otherwise H-terminated Si(001)-2×1, band of the rock of SiH2 bonded to Cl and Ge (one mode per cell) at the reacting site after the step SiH2Cl2(g) → SiH2Cl* + Cl* (at the two atoms of one dimer (bare Si and bare Ge)), cell area 2.4 nm²; DFT (PBEsol) (remark: not checked against measurements; the product may have lower forms); infrared intensity (per cell, field normal to the surface) 0.0 km/mol
reaction of H$_3$O⁺(aq) with the low-k SiOCH model cluster Si(OSiH$_3$)(OH)$_2$-CH$_3$ that hydrolyzes the Si–C bond, dissociative mechanism, 3 additional explicit waters, etchant concentration 1 mol/L; PBE0-D3(BJ)/SMD//B3LYP-D4 (remark: this method missed its lab check; the change with temperature is unreliable; probably too high, as the hydronium must stay beside the bond); log10 of the Eyring rate per bond in s⁻¹ (80 °C, 1 mol/L of etchant) -13.6; log10 of the Eyring rate per bond in s⁻¹ (160 °C, 1 mol/L of etchant) -10.5
Ga-Ta co-doped m-ZrO$_2$ (P21/c), 12.5 cat% Ga and 12.5 cat% Ta, σ = 0, single SQS configuration, Zr$_{24}$Ga$_4$Ta$_4$O$_{64}$; HSE06 hybrid DFT; mean static permittivity (at fixed strain) 20.3; lowest principal static permittivity (at fixed strain) 17.3; middle principal static permittivity (at fixed strain) 20.9; highest principal static permittivity (at fixed strain) 22.9
one N atom replacing one O atom in amorphous In-Ga-Zn oxide (In:Ga:Zn atomic ratio 1:1:4), O site, host d(O–Zn) = 1.99, 2.03, 2.04, 2.09 Å, E$_F$ = E$_{CBM}$, μ = ½E(N$_2$) and ½E(O$_2$); r2SCAN meta-GGA (remark: a learned potential made the glass; not checked against measurements, and a related check on crystals missed; a single hole may be bound too weakly; one site in one model); formation energy (charge 0) 4.47 eV
the reaction IrF6(g) + B2H6(g) → Ir(s) + 2 BF3(g) + 3 H2(g); optB88-vdW//rev-vdW-DF2 (remark: this method missed its lab check, putting depositions too far uphill); electronic reaction energy -12.12 eV; reaction free energy with each gas at 1 bar (200 °C) -14.19 eV; reaction free energy with each gas at 1 bar (300 °C) -14.56 eV; reaction free energy with each gas at 1 bar (400 °C) -14.93 eV
gas-phase dissociative ionization e⁻ + 2-C5F8 → C2F5⁺ + CF3CC + 2 e⁻, parent molecule: octafluoro-2-pentyne; ωB97M-V//ωB97X-D3(BJ); thermochemical threshold energy at 0 K 14.51 eV
one In atom on free-standing monolayer 1T-SnS2 with two S vacancies, one in each face and as close as they can be, where it lands; r2SCAN+rVV10 (remark: this method missed its lab check); distance from the sheet's mid-plane 2.97 Å
Os2Al3 (I4/mmm), Al vacancy; r2SCAN + transition-state theory with r2SCAN vibrations (remark: this method missed its lab check on diffusion in compounds; uses lower magnetic states in which it wasn't relaxed); log10 of the defect's own diffusion coefficient in cm²/s at 300 °C (in the basal plane) -11.2
gas-phase dissociative ionization e⁻ + n-C5H12 → nBu + CH3⁺ + 2 e⁻, parent molecule: pentane; CCSD(T)//ωB97X-D3(BJ); thermochemical threshold energy at 0 K 13.57 eV
amorphous HfO$_2$ with 6.7×10¹⁴ OH/cm², reaction O-H* + AlMe2(OiPr) → O-AlMe2* + iPrOH (AlMe2(OiPr) = isopropoxodimethylaluminium), 1.19 nm² supercell; r2SCAN+rVV10 (remark: one patch of a glass that a learned potential made); length of the new Al-O bond in the product 1.86 Å
Zr (P63/mmc), dissolved Al; r2SCAN meta-GGA (remark: this method missed its lab check on differences between solutes); equilibrium activation energy of diffusion by vacancies, from its most stable site 3.43 eV
CaAuAl (Pnma), r2SCAN structure, axes b < a < c; PBEsol + Boltzmann transport with a constant relaxation time (remark: the same calculation in r2SCAN missed its lab check on Hall coefficients for a constant mean free path); ordinary weak-field Hall coefficient at 295 K (negative if electron-like) (field along a) 2.86 ×10⁻¹⁰ m³/C; ordinary weak-field Hall coefficient at 295 K (negative if electron-like) (field along b) -2.12 ×10⁻¹⁰ m³/C; ordinary weak-field Hall coefficient at 295 K (negative if electron-like) (field along c) 2.84 ×10⁻¹⁰ m³/C; ordinary weak-field Hall coefficient at 295 K (negative if electron-like) (averaged over directions) 1.19 ×10⁻¹⁰ m³/C